1. MgZnSe2 (P3m1): PET-OMAD-S (machine-learned potential) (remark: without LO-TO splitting) highest Γ-point phonon frequency 288 cm⁻¹
2. InGa2P3 (P21), neutral In vacancy, 24-atom cell: r2SCAN meta-GGA mean outward displacement of first-shell atoms from the defect site -0.100 angstrom, greatest distance moved by any host atom 0.220 angstrom
3. S4SnTi (Imma, #74), (110) surface plane, film thickness 10.0 Å: r2SCAN meta-GGA conduction band minimum below the vacuum level 5.33 eV
4. HfS6Sn2 (C2/m, #12): PBE+D3(BJ) harmonic average of the effective mass of holes over crystal directions 0.517 m_e
5. Rh2Ni3Al10 (P4/mmm), neutral Ni-on-Rh antisite, 30-atom cell, from the pure elements: r2SCAN+rVV10 (remark: doubtful: it includes the strain energy of another functional's geometry) formation energy 1.04 eV
6. CoNiRuSi6 (Imm2, #44): PET-OMat-S (machine-learned potential) VRH shear modulus G 43.61 GPa, Young's modulus E in the Hill approximation 120.1 GPa, highest Gamma-point phonon wavenumber of the calculated cell 363.4 cm⁻¹
7. Cd4Zn2S3Se3 (P3m1), Br substituting for S (next to 1 Cd and 3 Zn), 1 in 9: r2SCAN meta-GGA (remark: doubtful) energy of substitution 1.04 eV
8. CaClF (P63/mmc, #194), neutral H interstitial (H_i), 24-atom supercell: PBE+D3 computed maximum gap around the Fermi energy 1.744 eV, computed energy separation between the highest filled and lowest empty states 1.744 eV
9. O3Rb (I4/mcm, #140): DFT (PBE) (remark: doubtful) DOS near EF (about ±0.4 eV) 0.678 states/eV per atom
10. soda niter (NNaO3), Ca incorporated on the Na sublattice (CaNa), site fraction 1/8: PET-OMat-S (machine-learned potential) energy of substitution -1.95 eV
11. Al5Ni3 (C2/m, #12), neutral vacant Ni site (VNi) (site 1 of 2), 32-atom supercell: DFT-LDA DOS near EF (about ±0.4 eV) 0.423 states/eV per atom
12. Ba3Al2Si2 (Immm), (010) surface, 12.5 Å film: r2SCAN meta-GGA computed bandgap 0.00 eV
13. B2 OsTi, Pt incorporated on the Os sublattice (PtOs), site fraction 1/16: DFT (PBEsol) DOS near EF (about ±0.4 eV) 0.310 states/eV per atom
14. Al2CoO4 (Fd-3m, #227), Zn incorporated on the Co sublattice (ZnCo), site fraction 1/4: DFT (PBEsol) energy of substitution -2.10 eV
15. BaBi4Hg2Sr3 (Cm, #8): MACE-MPA-0 (machine-learned potential) speed of sound (shear waves, polycrystal) 1.139 km/s, Debye temperature ΘD from the average sound velocity 113.6 K
16. NbO4Ti (I-4m2, #119), (100) surface plane, film thickness 3.9 Å: r2SCAN meta-GGA work function φ 3.85 eV